First-principles data

Calculations on an O atom (neighbours Ga at 1.85 Å (which has 4 O), In at 2.06 Å (4 O), In at 2.14 Å (5 O); 2.52 Å from the defect) at an O vacancy (charge 0; the missing O was bonded to 4 In; nearest metals In at 1.8 Å, In at 2.2 Å, In at 2.3 Å, In at 2.5 Å and In at 3.7 Å) in In-Ga-Zn oxide (amorphous, 5:1:3 metal atomic ratio) (1 eV broadening, energy scale calibrated to ZnO's measured peak) with LAK with a full core hole on r2SCAN geometries (remark: not checked against measurements; a learned potential made the glass) yield a peak cross-section of the O K-edge absorption (1st of 3 peaks) of 0.85 Mb, a peak cross-section of the O K-edge absorption (2nd of 3 peaks) of 0.60 Mb and a peak cross-section of the O K-edge absorption (3rd of 3 peaks) of 0.43 Mb. Calculations on an O atom (neighbours Zn at 1.89 Å (which has 4 O), Zn at 2.02 Å (4 O), In at 2.04 Å (5 O), Zn at 2.14 Å (4 O)) in In-Ga-Zn oxide (amorphous, 4:2:3 metal atomic ratio) (defect-free, quenched sample 4, 1 eV broadening, energy scale calibrated to ZnO's measured peak) with r2SCAN with half a core hole (remark: not checked against measurements; a learned potential made the glass) yield a peak cross-section of the O K-edge absorption (1st of 3 peaks) of 0.96 Mb, a peak cross-section of the O K-edge absorption (2nd of 3 peaks) of 0.81 Mb and a peak cross-section of the O K-edge absorption (3rd of 3 peaks) of 0.71 Mb. Calculations on an O atom (neighbours In at 2.09 Å (which has 5 O), In at 2.16 Å (6 O), In at 2.19 Å (6 O), In at 2.38 Å (5 O)) in In-Ga-Zn oxide (amorphous, 10:1:1 metal atomic ratio) (defect-free, quenched sample 4, 1 eV broadening, energy scale calibrated to ZnO's measured peak) with r2SCAN with half a core hole (remark: not checked against measurements; a learned potential made the glass) yield a peak cross-section of the O K-edge absorption (1st of 2 peaks) of 1.56 Mb and a peak cross-section of the O K-edge absorption (2nd of 2 peaks) of 0.81 Mb. With r2SCAN with half a core hole, we obtain for an O atom (neighbours In at 2.08 Å (which has 5 O), In at 2.11 Å (5 O), In at 2.14 Å (6 O)) in am-InGaZnO₄ (defect-free, quenched sample 4, 1 eV broadening, energy scale calibrated to ZnO's measured peak) (remark: not checked against measurements; a learned potential made the glass) a peak cross-section of the O K-edge absorption (1st of 2 peaks) of 0.88 Mb and a peak cross-section of the O K-edge absorption (2nd of 2 peaks) of 0.95 Mb. With r2SCAN with a full core hole, we obtain for an O atom (neighbours Zn at 1.96 Å (which has 4 O), Zn at 1.98 Å (4 O), Zn at 2.00 Å (4 O), Zn at 2.00 Å (4 O)) in amorphous indium-zinc oxide (1:3 In:Zn) (defect-free, quenched sample 4, 1 eV broadening, energy scale calibrated to ZnO's measured peak) (remark: not checked against measurements; a learned potential made the glass) a peak cross-section of the O K-edge absorption (1st of 4 peaks) of 1.10 Mb, a peak cross-section of the O K-edge absorption (2nd of 4 peaks) of 0.48 Mb, a peak cross-section of the O K-edge absorption (3rd of 4 peaks) of 0.42 Mb and a peak cross-section of the O K-edge absorption (4th of 4 peaks) of 0.37 Mb. Calculations on an O atom (neighbours Ga at 1.82 Å (which has 4 O), Zn at 1.88 Å (4 O), In at 2.13 Å (6 O)) in In-Ga-Zn oxide (amorphous, 2:1:2 metal atomic ratio) (defect-free, quenched sample 2, 1 eV broadening, energy scale calibrated to ZnO's measured peak) with r2SCAN with a full core hole (remark: not checked against measurements; a learned potential made the glass) yield a peak cross-section of the O K-edge absorption (1st of 2 peaks) of 1.12 Mb and a peak cross-section of the O K-edge absorption (2nd of 2 peaks) of 1.04 Mb. With LAK with a full core hole on r2SCAN geometries, we obtain for an O atom (neighbours Zn at 1.93 Å (which has 4 O), Zn at 1.95 Å (4 O), Zn at 2.02 Å (4 O), Zn at 2.07 Å (4 O)) in In-Ga-Zn oxide (amorphous, 1:1:4 metal atomic ratio) (defect-free, quenched sample 2, rearranged to a lower form, 1 eV broadening, energy scale calibrated to ZnO's measured peak) (remark: not checked against measurements; a learned potential made the glass) a peak cross-section of the O K-edge absorption (1st of 3 peaks) of 1.18 Mb, a peak cross-section of the O K-edge absorption (2nd of 3 peaks) of 0.97 Mb and a peak cross-section of the O K-edge absorption (3rd of 3 peaks) of 0.52 Mb. Calculations on an O atom (neighbours Ga at 1.87 Å (which has 4 O), Zn at 1.96 Å (4 O), Zn at 2.04 Å (4 O), In at 2.17 Å (5 O)) in In-Ga-Zn oxide (amorphous, 3:1:2 metal atomic ratio) (defect-free, quenched sample 1, 1 eV broadening, energy scale calibrated to ZnO's measured peak) with r2SCAN with half a core hole (remark: not checked against measurements; a learned potential made the glass) yield a peak cross-section of the O K-edge absorption (the only peak) of 1.16 Mb. With r2SCAN with a full core hole, we obtain for an O atom (neighbours Ga at 1.89 Å (which has 4 O), In at 2.29 Å (5 O), In at 2.34 Å (5 O), In at 2.36 Å (6 O)) in amorphous In-Ga oxide (In:Ga = 3:1) (defect-free, quenched sample 2, 1 eV broadening, energy scale calibrated to ZnO's measured peak) (remark: not checked against measurements; a learned potential made the glass) a peak cross-section of the O K-edge absorption (1st of 2 peaks) of 1.16 Mb and a peak cross-section of the O K-edge absorption (2nd of 2 peaks) of 0.81 Mb. Calculations on an O atom (neighbours Ga at 1.88 Å (which has 5 O), Zn at 1.95 Å (5 O), In at 2.06 Å (5 O)) in amorphous In-Ga-Zn oxide (In:Ga:Zn = 2:1:1) (defect-free, quenched sample 2, 1 eV broadening, energy scale calibrated to ZnO's measured peak) with LAK with a full core hole on r2SCAN geometries (remark: not checked against measurements; a learned potential made the glass) yield a peak cross-section of the O K-edge absorption (1st of 3 peaks) of 0.96 Mb, a peak cross-section of the O K-edge absorption (2nd of 3 peaks) of 0.58 Mb and a peak cross-section of the O K-edge absorption (3rd of 3 peaks) of 0.67 Mb. With LAK with a full core hole on r2SCAN geometries, we obtain for an O atom (neighbours Zn at 1.92 Å (which has 4 O), Zn at 2.02 Å (4 O), Zn at 2.07 Å (4 O), In at 2.16 Å (5 O)) in amorphous indium-zinc oxide (1:1 In:Zn) (defect-free, quenched sample 1, 1 eV broadening, energy scale calibrated to ZnO's measured peak) (remark: not checked against measurements; a learned potential made the glass) a peak cross-section of the O K-edge absorption (1st of 2 peaks) of 1.11 Mb and a peak cross-section of the O K-edge absorption (2nd of 2 peaks) of 0.66 Mb. Calculations on an O atom (neighbours In at 2.07 Å (which has 5 O), In at 2.08 Å (6 O), In at 2.14 Å (6 O)) in am-In₂O₃ (defect-free, quenched sample 2, 1 eV broadening, energy scale calibrated to ZnO's measured peak) with LAK with a full core hole on r2SCAN geometries (remark: not checked against measurements; a learned potential made the glass) yield a peak cross-section of the O K-edge absorption (1st of 3 peaks) of 0.80 Mb, a peak cross-section of the O K-edge absorption (2nd of 3 peaks) of 0.75 Mb and a peak cross-section of the O K-edge absorption (3rd of 3 peaks) of 0.90 Mb. Calculations on an O atom (neighbours Zn at 1.90 Å (which has 3 O), Zn at 1.96 Å (4 O), Zn at 1.97 Å (4 O), Zn at 2.00 Å (4 O); 2.68 Å from the defect) at an O vacancy (charge +2; the missing O was bonded to 1 In and 2 Zn; nearest metals In at 2.1 Å, Zn at 2.3 Å, Zn at 3.0 Å, Ga at 3.3 Å and Zn at 3.4 Å) in amorphous In-Ga-Zn oxide (In:Ga:Zn = 1:3:6) (1 eV broadening, energy scale calibrated to ZnO's measured peak) with r2SCAN with half a core hole (remark: not checked against measurements; a learned potential made the glass) yield a peak cross-section of the O K-edge absorption (1st of 2 peaks) of 1.18 Mb and a peak cross-section of the O K-edge absorption (2nd of 2 peaks) of 0.52 Mb. Calculations on an O atom (neighbours In at 2.14 Å (which has 5 O), In at 2.18 Å (5 O), In at 2.22 Å (4 O), In at 2.23 Å (5 O); 2.48 Å from the defect) at an O vacancy (charge 0; the missing O was bonded to 3 In; nearest metals In at 1.5 Å, In at 1.9 Å, In at 2.9 Å, In at 3.5 Å and In at 3.7 Å) in In-Ga-Zn oxide (amorphous, 4:1:1 metal atomic ratio) (1 eV broadening, energy scale calibrated to ZnO's measured peak) with r2SCAN with half a core hole (remark: not checked against measurements; a learned potential made the glass; the structure isn't a minimum in HSE06) yield a peak cross-section of the O K-edge absorption (1st of 2 peaks) of 1.20 Mb and a peak cross-section of the O K-edge absorption (2nd of 2 peaks) of 0.95 Mb. With r2SCAN with half a core hole, we obtain for an O atom (neighbours Ga at 1.80 Å (which has 4 O), Zn at 1.87 Å (4 O), In at 2.14 Å (6 O)) in amorphous In-Ga-Zn oxide (In:Ga:Zn = 1:1:2) (defect-free, quenched sample 4, 1 eV broadening, energy scale calibrated to ZnO's measured peak) (remark: not checked against measurements; a learned potential made the glass) a peak cross-section of the O K-edge absorption (1st of 3 peaks) of 1.09 Mb, a peak cross-section of the O K-edge absorption (2nd of 3 peaks) of 1.02 Mb and a peak cross-section of the O K-edge absorption (3rd of 3 peaks) of 0.43 Mb. Calculations on an O atom (neighbours Ga at 1.87 Å (which has 4 O), Ga at 1.87 Å (4 O), Ga at 1.88 Å (4 O)) in In-Ga-Zn oxide (amorphous, 1:3:2 metal atomic ratio) (defect-free, quenched sample 4, 1 eV broadening, energy scale calibrated to ZnO's measured peak) with r2SCAN with half a core hole (remark: not checked against measurements; a learned potential made the glass) yield a peak cross-section of the O K-edge absorption (1st of 2 peaks) of 1.08 Mb and a peak cross-section of the O K-edge absorption (2nd of 2 peaks) of 1.51 Mb. With LAK with a full core hole on r2SCAN geometries, we obtain for an O atom (neighbours Ga at 1.86 Å (which has 5 O), Ga at 1.88 Å (4 O), Zn at 2.13 Å (5 O)) in In-Ga-Zn oxide (amorphous, 2:2:1 metal atomic ratio) (defect-free, quenched sample 2, 1 eV broadening, energy scale calibrated to ZnO's measured peak) (remark: not checked against measurements; a learned potential made the glass) a peak cross-section of the O K-edge absorption (1st of 4 peaks) of 0.84 Mb, a peak cross-section of the O K-edge absorption (2nd of 4 peaks) of 1.14 Mb, a peak cross-section of the O K-edge absorption (3rd of 4 peaks) of 0.86 Mb and a peak cross-section of the O K-edge absorption (4th of 4 peaks) of 0.38 Mb. With r2SCAN with half a core hole, we obtain for an O atom (of a hydroxyl; neighbours Zn at 1.94 Å (which has 4 O), Zn at 2.22 Å (5 O), In at 2.26 Å (6 O); H at 0.991 Å; 0.99 Å from the defect) at interstitial H (charge +1; as a hydroxyl; nearest metals Zn at 2.2 Å, Zn at 2.3 Å, Zn at 2.4 Å, In at 2.8 Å and In at 2.9 Å) in In-Ga-Zn oxide (amorphous, 5:1:6 metal atomic ratio) (1 eV broadening, energy scale calibrated to ZnO's measured peak) (remark: not checked against measurements; a learned potential made the glass) a peak cross-section of the O K-edge absorption (1st of 4 peaks) of 0.96 Mb, a peak cross-section of the O K-edge absorption (2nd of 4 peaks) of 1.25 Mb, a peak cross-section of the O K-edge absorption (3rd of 4 peaks) of 1.31 Mb and a peak cross-section of the O K-edge absorption (4th of 4 peaks) of 0.62 Mb. Calculations on an O atom (neighbours Ga at 2.05 Å (which has 5 O), Zn at 2.05 Å (4 O), In at 2.11 Å (5 O), In at 2.12 Å (5 O)) in In-Ga-Zn oxide (amorphous, 3:1:1 metal atomic ratio) (defect-free, quenched sample 3, 1 eV broadening, energy scale calibrated to ZnO's measured peak) with LAK with a full core hole on r2SCAN geometries (remark: not checked against measurements; a learned potential made the glass) yield a peak cross-section of the O K-edge absorption (1st of 3 peaks) of 0.91 Mb, a peak cross-section of the O K-edge absorption (2nd of 3 peaks) of 0.89 Mb and a peak cross-section of the O K-edge absorption (3rd of 3 peaks) of 0.31 Mb. Calculations on an O atom (neighbours Ga at 1.86 Å (which has 4 O), In at 2.12 Å (5 O), In at 2.24 Å (6 O), In at 2.59 Å (6 O)) in amorphous indium-gallium oxide (1:1 In:Ga) (defect-free, quenched sample 2, 1 eV broadening, energy scale calibrated to ZnO's measured peak) with r2SCAN with a full core hole (remark: not checked against measurements; a learned potential made the glass) yield a peak cross-section of the O K-edge absorption (1st of 3 peaks) of 1.11 Mb, a peak cross-section of the O K-edge absorption (2nd of 3 peaks) of 0.84 Mb and a peak cross-section of the O K-edge absorption (3rd of 3 peaks) of 0.37 Mb.